Computed values

compound, symmetry, system, theory, result, experiment
Au2PbP2, Cmcm, -, DFT (PBE), ΔE_f -0.15 eV/atom, -
Cd3HgTe4, Cm, "(010)-oriented surface, t_film = 11.5 Å", DFT (PBEsol), calculated band-gap energy 1.17 eV, "Cd0.75Hg0.25Te (alloy, F-43m): optical gap = 1.15 eV (film, electrodeposited as x = 0.72, annealed at 300 C with Hg loss, optical absorption)"
cubic magnesium stannide, -, "(111)-oriented surface, t_film = 11.8 Å", DFT (PBE), surface energy 0.44 J/m^2, -
hexagonal-diamond germanium, -, "(11-20)-oriented surface, H-terminated 10.0 Å slab", DFT (PBE), electron affinity 3.09 eV, -
ferruccite (sodium tetrafluoroborate), Cmcm, "(001)-oriented surface, t_film = 10.4 Å", HSE06@PBE, electron affinity 1.06 eV, -
Ni2SiGe, Pmc21, -, DFT (LDA), mean density of states in a window of roughly ±0.4 eV centred on E_F 0.309 states/eV per atom, -
GeBiSb3Te7, P3m1, "v_Sb^{0} defect (site 3 of 3), simulation box of 36 atoms", rev-vdW-DF2, calculated maximum bandgap in the neighbourhood of the Fermi energy 0.383 eV; calculated energy gap between occupied and unoccupied states 0.000 eV, -
Mg3H2Cl4, I4/mmm, -, PBE+D3, hole eff. mass (directional harmonic avg.) 1.048 mₑ, -